First-principles data

Q: What does SevenNet-0 (machine-learned potential) give for Sb-site Cr in Cu₃SbS₄ [Pmn2₁] (1 out of 4)?
A: The substitutional energy is -1.0 eV.